First-principles data

Within LAK on r²SCAN geometries, an H atom (neighbours Ga at 1.54 Å (which has 3 O); nearest O at 2.60 and 2.72 Å; H at 2.24 Å) at an O vacancy holding two H (charge 0; as two H on metals; the missing O was bonded to 2 In and 1 Ga; nearest metals In at 2.0 Å, Ga at 2.0 Å, In at 2.9 Å, Ga at 3.6 Å and Ga at 3.9 Å) in amorphous InGaZnO4 (remark: such values missed their lab check, which had only other elements; a learned potential made the glass; includes a lasting rearrangement of the glass) is found to have a C_Q (e²qQ/h) of ²H of 0.085 MHz and an EFG asymmetry parameter η of 0.11.